compound  space group  functional  absorption cross section per particle volume (C_abs/V) for a small sphere immersed in water, 400 to 700 nm [μm²/μm³]  absorption cross section per particle volume (C_abs/V) for a small sphere immersed in water, 700 to 1350 nm [μm²/μm³]
RhAs3  Im-3  r²SCAN  4.9  0.92
Zr2Zn3Ga3  Pmmm  r²SCAN  9.2  6.9
Ca4MgB3N6  Im-3m  r²SCAN  2.6  19
Sr2MgPd2  Fdd2  r²SCAN  36  5.8
PdNb4Se8  P6_3/mmc  r²SCAN  9.7  8.4
SrRu2C2  Fddd  r²SCAN  12  4.7
Y3Ni2Ge3  Cmcm  r²SCAN  15  6.0
Ni3FeSe4  P-43m  r²SCAN  28  9.3
TmPdIn  P-62m  r²SCAN  18  6.4
TaMoGa  I4mm  r²SCAN  8.7  3.1
NdIrP  I4_1md  r²SCAN  18  6.0
La2Rh5Zn2In  P4/mbm  r²SCAN  16  5.6
Ti3NbSn2  Cmmm  r²SCAN  14  4.3
La6ScAg5  Cmmm  r²SCAN  25  5.7
Sc3Mg3Ag2  Pmmm  r²SCAN  26  7.0
LaYTe6  Amm2  r2SCAN+rVV10  24  1.9
MnFeCoSb  F-43m  r²SCAN  7.3  6.9
Zr8Pd3Cu  P4/mmm  r²SCAN  14  4.0
Mg4Pd5Zn  P4/mmm  r²SCAN  29  4.0
AsTe  P-3m1  r2SCAN+rVV10  5.5  1.5
Hf3NiCu2  Cmmm  r²SCAN  20  6.4
Hf3Fe2In3  P-62m  r²SCAN  13  4.9
Nb4GeC2As  P-6m2  r²SCAN  13  4.0
Ru2Be3  P4/mbm  r²SCAN  11  3.2